Calculated properties

[PBEsol] trigonal TiSiC2 [#156]: calculated band gap = 1.0 eV
[HSE06@PBE] rock-salt BaTe [Fm-3m], at 3 GPa: calculated band gap = 2.0 eV